Simulation summary

compound	space group	functional	result
trigonal Y₂RhPt₃In₂	#156	DFT-r2SCAN	nearest neighbours (Rh–In) 2.72 Å; nearest neighbours (Pt–In) 2.75 Å; nearest neighbours (Y–Pt) 2.97 Å; nearest neighbours (Y–Rh) 2.97 Å
tetragonal ZrCu₄Zn₄	#139	DFT-r2SCAN	nearest neighbours (Cu–Cu) 2.52 Å; nearest neighbours (Zn–Zn) 2.66 Å; nearest neighbours (Zr–Cu) 2.73 Å
tetragonal K₄SiSe₄	#137	r²SCAN+rVV10	nearest neighbours (Si–Se) 2.29 Å; nearest neighbours (K–Se) 3.30 Å
monoclinic CsCl₅	#12	r²SCAN+rVV10	nearest neighbours (Cl–Cl) 2.05 Å; nearest neighbours (Cs–Cl) 3.51 Å
orthorhombic BaZr₂N₃	#71	DFT-r2SCAN	nearest neighbours (Zr–N) 2.10 Å; nearest neighbours (Ba–N) 2.93 Å
monoclinic BaZnAs	#12	r²SCAN+rVV10	nearest neighbours (Zn–As) 2.50 Å; nearest neighbours (Ba–As) 3.27 Å
orthorhombic Ba₂Zn₅Ge₃	#72	DFT-r2SCAN	nearest neighbours (Zn–Ge) 2.58 Å; nearest neighbours (Ba–Zn) 3.41 Å
Na3Bi2PuS6	C2/m	DFT-r2SCAN	nearest neighbours (Pu–S) 2.82 Å; nearest neighbours (Bi–S) 2.83 Å; nearest neighbours (Na–S) 2.91 Å
orthorhombic RbAuPaSe₃	#63	r²SCAN+rVV10	nearest neighbours (Au–Se) 2.57 Å; nearest neighbours (Pa–Se) 2.89 Å; nearest neighbours (Rb–Se) 3.42 Å
monoclinic Zn₂TiF₈	#12	DFT-r2SCAN	nearest neighbours (Ti–F) 1.87 Å; nearest neighbours (Zn–F) 1.95 Å
monoclinic Rb₃PtP₂	#15	r²SCAN+rVV10	nearest neighbours (P–P) 2.19 Å; nearest neighbours (Pt–P) 2.27 Å; nearest neighbours (Rb–P) 3.31 Å
orthorhombic Sc₂WC₃	#55	DFT-r2SCAN	nearest neighbours (C–C) 1.57 Å; nearest neighbours (W–C) 2.08 Å; nearest neighbours (Sc–C) 2.26 Å
monoclinic Ti₂V₄C₃S₃	#15	DFT-r2SCAN	nearest neighbours (V–C) 2.07 Å; nearest neighbours (Ti–C) 2.12 Å; nearest neighbours (Ti–S) 2.47 Å
PdAu8In2	C2/m	DFT-r2SCAN	nearest neighbours (Au–In) 2.83 Å; nearest neighbours (Pd–Au) 2.84 Å; nearest neighbours (Au–Au) 2.87 Å
hexagonal HfCuZn	#187	DFT-r2SCAN	nearest neighbours (Cu–Zn) 2.46 Å; nearest neighbours (Hf–Zn) 2.88 Å
ZnScInF6	P312	DFT-r2SCAN	nearest neighbours (Sc–F) 2.03 Å; nearest neighbours (Zn–F) 2.04 Å; nearest neighbours (In–F) 2.77 Å
triclinic Ca₄RuN₄	#2	DFT-r2SCAN	nearest neighbours (Ru–N) 1.81 Å; nearest neighbours (Ca–N) 2.34 Å
orthorhombic V₃WMn₄	#47	DFT-r2SCAN	nearest neighbours (V–Mn) 2.58 Å; nearest neighbours (W–Mn) 2.59 Å
orthorhombic Am₂OCl₈	#71	r²SCAN+rVV10	nearest neighbours (Am–O) 2.02 Å; nearest neighbours (Am–Cl) 2.49 Å
orthorhombic Y₂AuS	#63	DFT-r2SCAN	nearest neighbours (Y–S) 2.74 Å; nearest neighbours (Y–Au) 2.90 Å
trigonal BaSrVF₆	#163	r²SCAN+U	nearest neighbours (V–F) 2.10 Å; nearest neighbours (Sr–F) 2.41 Å; nearest neighbours (Ba–F) 2.61 Å
orthorhombic YbCo₂Al₈	#55	DFT-r2SCAN	nearest neighbours (Co–Al) 2.31 Å; nearest neighbours (Yb–Al) 3.06 Å
Ba2B2O5	P21/c	DFT-r2SCAN	nearest neighbours (B–O) 1.35 Å; nearest neighbours (Ba–O) 2.62 Å
monoclinic K₄As₂O₅	#8	DFT-r2SCAN	nearest neighbours (As–O) 1.73 Å; nearest neighbours (K–O) 2.59 Å
trigonal NaBaLaBr₆	#163	r²SCAN+rVV10	nearest neighbours (Na–Br) 2.92 Å; nearest neighbours (La–Br) 2.94 Å; nearest neighbours (Ba–Br) 3.21 Å
Zn4Ga	C2/m	DFT-r2SCAN	nearest neighbours (Zn–Zn) 2.50 Å; nearest neighbours (Zn–Ga) 2.51 Å
trigonal GdDyCCl₂	#156	r²SCAN+rVV10	nearest neighbours (Dy–C) 2.53 Å; nearest neighbours (Gd–C) 2.55 Å; nearest neighbours (Dy–Cl) 2.75 Å; nearest neighbours (Gd–Cl) 2.78 Å
Li3Sr2MoO6	C2/m	r²SCAN+U	nearest neighbours (Li–O) 1.95 Å; nearest neighbours (Mo–O) 1.98 Å; nearest neighbours (Sr–O) 2.46 Å
RbPSeS2	Immm	r²SCAN+rVV10	nearest neighbours (P–S) 1.98 Å; nearest neighbours (P–Se) 2.31 Å; nearest neighbours (Rb–S) 3.50 Å
orthorhombic Y₂Au₄Zn₅	#69	DFT-r2SCAN	nearest neighbours (Au–Zn) 2.59 Å; nearest neighbours (Zn–Zn) 2.62 Å; nearest neighbours (Y–Au) 3.03 Å
rhombohedral K₃Tl₃VBr₈	#166	r²SCAN+U+rVV10	nearest neighbours (V–Br) 2.70 Å; nearest neighbours (K–Br) 3.21 Å; nearest neighbours (Tl–Br) 3.28 Å
orthorhombic Ce₂AcUO₈	#47	r²SCAN+U	nearest neighbours (U–O) 2.19 Å; nearest neighbours (Ce–O) 2.32 Å; nearest neighbours (Ac–O) 2.51 Å